Task: estimate the r2SCAN+SOC result for PtCu4 (I4/mmm) (remark: doubtful: it includes the strain energy of another functional's geometry).
Answer: formation energy per atom -0.06 eV atom⁻¹

Q: What does TM give for SnPtTa4Te12 (P-1) (remark: doubtful: it includes the strain energy of another functional's geometry)?
A: The ΔE_mix vs. C2/m PtTa2Te6 and C2/m SnTa2Te6 is 9.518 meV per atom.

Task: estimate the DFT-r2SCAN result for Bi at the S position in MgCd5STe5 (P3m1) (1 out of 4).
Answer: unit-cell parameter a 4.573 Å, length of lattice vector c 22.33 Å, average distance from the impurity site to the 4 nearest atoms 2.914 Å and atomic volume change ΔΩ/Ω_0 1.663 %

Q: What does DFT-HSE06 give for the (101) surface plane of Ta2Sn (I4/mmm) (slab thickness = 9.8 Å)?
A: The N(E) within ~0.2 eV of E_F is 0.684 states/eV per atom.

Task: estimate the DFT-r2SCAN result for the (11-20) surface of Cs2AgAuTe2 (P-6m2) (9.5 Å film).
Answer: ionization potential (IP) 4.16 eV

Task: estimate the DFT-r2SCAN result for the (110) surface plane of MgScRhZn (F-43m) (slab thickness = 6.8 Å).
Answer: surface energy per unit area 1.31 J/m²

Task: estimate the DFT-r2SCAN result for Ni at the Pd position in LuPdAs (P31m) (1 out of 9).
Answer: unit-cell parameter a 6.939 Å, length of lattice vector c 3.908 Å, average distance from the impurity site to the 4 nearest atoms 2.513 Å and atomic volume change ΔΩ/Ω_0 -1.114 %

Q: What does DFT-PBEsol give for ZrSn3S6Te2 (Cm)?
A: The N(E) within ~0.4 eV of E_F is 0.212 states/eV per atom.

Q: What does LAK give for a neutral N interstitial in cubic Laves phase CaRh2 (Ca-rich environment, 24 atoms per supercell) (remark: doubtful: it includes the strain energy of another functional's geometry)?
A: The formation energy is 0.50 eV.

Task: estimate the DFT-HSE06 result for the (100) surface of CaPtAl (Pnma) (10.6 Å film).
Answer: theoretical energy band gap 0.00 eV

Q: What does HISS give for RbSrCl3 (Pnma)?
A: The effective mass of electrons is 0.42 m_e.

Task: estimate the GAM result for a film, in (0001) orientation, of Fe2Co2Ge (film thickness ~12 Å, plane indexed on the ordered lattice).
Answer: total magnetic moment per atom 1.72 μ_B/atom

Q: What does rMS-RPBEl give for CaIr2B2 (Fddd)?
A: The N(E) within ~0.2 eV of E_F is 0.160 states/eV per atom.

Q: What does DFT-HSE06 give for the (110) surface of Cs5HF4 (I4/m) (6.7 Å film)?
A: The conduction band minimum below the vacuum level is 0.55 eV.

Q: What does DFT-r2SCAN give for FeCr2O4 (Cmcm)?
A: The N(E) within ~0.4 eV of E_F is 0.209 states/eV per atom and the maximum atom-resolved spin moment is 3.583 μB.

Q: What does DFT-PBEsol give for a neutral vanadium vacancy in NiSe2V2O10 (P-1) (30 atoms per supercell)?
A: The M_tot per cell is 3 μB and the maximum atom-resolved spin moment is 1.101 μB.

Task: estimate the DFT-PBEsol result for the (101) surface plane of CeSbTe (P4/nmm) (slab thickness = 7.8 Å).
Answer: surface energy per unit area 0.78 J/m²

Q: What does rev-vdW-DF2 give for a neutral La-on-Ca antisite defect (site 1 of 2) in Ca3Mg4La (P4/mmm) (pure-element reservoirs, 32-atom supercell) (remark: doubtful: it includes the strain energy of another functional's geometry)?
A: The formation energy is -0.02 eV.

Task: estimate the DFT-r2SCAN result for N at the C position (next to 2 Nb and 2 Si) in NbSi2C3 (Cm) (1 out of 15).
Answer: unit-cell parameter a 5.567 Å, lattice parameter b 9.624 Å, length of lattice vector c 3.104 Å, average distance from the impurity site to the 4 nearest atoms 1.975 Å and atomic volume change ΔΩ/Ω_0 -0.570 %

Q: What does DFT-HSE06 give for the (100) surface plane of Ag2CuInS4 (I-4) (slab thickness = 5.6 Å)?
A: The theoretical lowest direct band-gap energy E_dir is 1.851 eV.

Q: What does DFT-HSE06 give for Ni at the Pd position in BaPd2Al9 (P6/mmm) (1 out of 4) (remark: doubtful: it includes the strain energy of another functional's geometry)?
A: The ΔE_sub is 0.27 eV.

Task: estimate the r2SCAN+D3(BJ) result for Br at the Cl position in a sheet of SbSeCl (1 out of 12) (remark: doubtful).
Answer: conduction band minimum below the vacuum level 4.38 eV

Task: estimate the DFT-PBEsol result for a neutral O vacancy (site 5 of 5) in H2CuSeO5 (P-1) (36 atoms per supercell).
Answer: largest host-atom relaxation distance 0.310 Å

Task: estimate the LDA (VWN) result for platinum pernitride (Pa-3).
Answer: theoretical maximum bandgap in the neighbourhood of the Fermi energy 1.723 eV and theoretical highest occupied to lowest unoccupied eigenvalue gap 1.723 eV

Q: What does DFT-PBEsol give for a neutral Sn vacancy (site 1 of 3) in Rh6BSn4 (P6_3/mmc) (pure-element reservoirs, 44-atom supercell)?
A: The formation energy is 3.77 eV.

Task: estimate the rev-vdW-DF2 result for a neutral Zr vacancy in a sheet of Zr2TaS6 (27-atom cell, from the pure elements) (remark: doubtful: it includes the strain energy of another functional's geometry).
Answer: formation energy 5.94 eV

Task: estimate the DFT-HSE06 result for the (100) surface plane of IrCu (C2/m) (slab thickness = 10.7 Å) (remark: doubtful: it includes the strain energy of another functional's geometry).
Answer: surface energy per unit area 1.85 J/m²

Q: What does DFT-r2SCAN give for S at the Bi position (8-fold site) in RuBi2O6 (C2/m) (1 out of 8)?
A: The N(E) within ~0.4 eV of E_F is 0.376 states/eV per atom.

Q: What does DFT-r2SCAN give for the (11-20) surface of KZnP (P63/mmc) (6.1 Å film)?
A: The surface energy per unit area is 0.63 J/m².

Task: estimate the r2SCAN+rVV10 result for Ni3Co2Pt (Pm).
Answer: N(E) within ~0.4 eV of E_F 0.973 states/eV per atom, spin polarisation in the vicinity of the Fermi level -69.80 % and maximum atom-resolved spin moment 2.051 μB

Q: What does DFT-r2SCAN give for a neutral Hf vacancy in HfMn4Ga (F-43m) (pure-element reservoirs, 24-atom supercell) (remark: doubtful: the cell may not be fully relaxed)?
A: The formation energy is 3.70 eV.

Q: What does rVV10 give for an ultrathin sheet of UO2Br (Cmcm) (2 monolayers)?
A: The total magnetic moment per atom is 0.25 μ_B/atom.